Crystal & Space group & System & Theory & Remark & Substitution energy [eV] \\
\hline
CaPdAu & C2/m, monoclinic & Cu_Au, 1 in 12 & DFT-PBEsol & - & 0.6 \\
SrBi2ZrO6 & R3, rhombohedral & Ge_Bi (site 2 of 2), 1 in 8 & DFT-PBEsol & - & 0.9 \\
NiAs-type AlP & P63/mmc, hexagonal & Mo_Al, 1 in 24 & r2SCAN+D3(BJ)-ATM & - & 0.7 \\
ordered TaW0.5Mo0.5 & Fm-3m, cubic & substitutional vanadium on the molybdenum site, 1 in 8 & MACE-MPA-0 (machine-learned potential) & - & 0.2 \\
Ba2CaMg3 & P4/mmm, tetragonal & La_Ca, 1 in 4 & PET-OMat-S (machine-learned potential) & - & -0.1 \\
Cd2InVAs4 & I-4 & W substituting for V, 1 in 4 & vdW-DF3-opt2 & doubtful: it includes the strain energy of another functional's geometry & 1.0 \\
Sc6SbAs3S2 & P-1 & W substituting for Sc (next to 3 As, 2 S and 1 Sb), 1 in 18 & DFT-PBEsol & doubtful: this method may have relaxed the cell to another structure than the given one & 4.6 \\
PtNiCu2 & I4/mmm, tetragonal & Co_Ni, 1 in 8 & DFT-PBEsol & - & 0.4 \\
ZrNbMn2 & Fm-3m & Ta substituting for Nb, 1 in 8 & PET-OMat-S (machine-learned potential) & - & -0.2 \\
AgCu & P4mm, tetragonal & Au_Ag (site 2 of 5), 1 in 20 & DFT-PBEsol & - & -0.3 \\
Pt2Cu3Al4 & P2/m & Pd substituting for Cu (next to 5 Al, 2 Cu and 3 Pt), 1 in 12 & MACE-MPA-0 (machine-learned potential) & - & -1.0 \\
V3Ni & Pm-3n & Al substituting for Ni, 1 in 8 & SevenNet-0 (machine-learned potential) & - & 0.2 \\
InGa2Sb3 & P3m1, trigonal & Si_Sb (site 3 of 6), 1 in 18 & hybrid DFT (HSE06) & doubtful: it includes the strain energy of another functional's geometry & 1.2 \\
Ti5RuFe4 & P4/mmm, tetragonal & Nb_Ti (site 1 of 3), 1 in 20 & PET-OMAD-S (machine-learned potential) & - & 0.8 \\
Ge2SiN4 & I41/amd, tetragonal & Ga_Ge, 1 in 8 & DFT (LDA) & doubtful: it includes the strain energy of another functional's geometry & 1.1 \\
Na5NpO6 & C2/m, monoclinic & Cl_O (site 1 of 2), 1 in 18 & DFT-PBEsol & doubtful & 0.7 \\
Mg3YRhNi7 & Cm, monoclinic & Cd_Mg (next to 1 Mg, 9 Ni, 3 Rh and 3 Y), 1 in 9 & r2SCAN+SOC & doubtful: it includes the strain energy of another functional's geometry & 0.4 \\
Mo2Ga2C & P63/mmc, hexagonal & Zn_Mo, 1 in 16 & WC & doubtful: it includes the strain energy of another functional's geometry & 1.5 \\
PdAgZnIn & F-43m, cubic & Al_Zn, 1 in 8 & DFT (r2SCAN) & doubtful & -0.2 \\
Nb2AuC & R-3m, rhombohedral & Cd_Au, 1 in 7 & DFT (LDA) & doubtful: it includes the strain energy of another functional's geometry & 0.2 \\
MgTl2SnS4 & I-42m, tetragonal & Ge_Sn, 1 in 4 & DFT-PBEsol & - & 0.0 \\
Ti3Nb2C2N3 & I4/mmm & B substituting for N (next to 2 Nb and 4 Ti), 1 in 15 & r2SCAN+D3(BJ)-ATM & - & 1.8 \\
2Ha-TaSe2 & - & O_Se, 1 in 16 & r2SCAN+D3(BJ) & - & -2.1 \\
ScZrPd4Ga2 & P-6m2 & Pt substituting for Pd (next to 3 Ga, 4 Pd, 3 Sc and 1 Zr), 1 in 16 & DFT (r2SCAN) & - & -0.6 \\